Computed values

[r2SCAN+SOC] AlAu in Pnma, (010) surface plane, film thickness 3.5 Å: work function = 4.4 eV
[r2SCAN+D3(BJ)-ATM] ScPdAu4 in C2/m, (010) surface, 8.6 Å film: work function = 4.9 eV
[r2SCAN+SOC] MoAl in P4/nmm, (100) surface, 8.0 Å film: work function = 4.1 eV
[hybrid DFT (HSE06)] YIn6, (100) film, about 10 Å thick, with Zn for the outermost In: work function = 3.8 eV
[r2SCAN+rVV10] NiFe₂Mn in P3m1, (112̄0) surface plane, film thickness 3.7 Å (remark: doubtful: the cells may differ in a second way, such as a distortion that only some of them made, so their differences needn't come from the stated change): work function = 3.8 eV
[r2SCAN+SOC] RhIrLa₂B₂N₂ in P4̄m2, (001) surface plane, film thickness 15.0 Å: work function = 1.8 eV
[N12] RuTi₂Si₂ in P4/mbm, (100) surface plane, film thickness 6.1 Å: work function = 4.0 eV
[PBEsol+SOC] Co₂Fe₇ in P3̄m1, (101̄0) surface plane, film thickness 3.4 Å: work function = 4.4 eV